Calculated properties

[DD-RSH-CAM] ZnInNO (space group Pca21), point defect V(O)^0, supercell of 32 atoms: calculated widest band gap in the vicinity of the Fermi level = 2.086 eV, calculated HOMO-LUMO energy gap ΔEHL = 2.086 eV
[DFT (PBEsol)] Ti4SiN2 (space group Cmcm), point defect N(i)^0, 42-atom supercell, referenced to the pure elements: E_f = -0.69 eV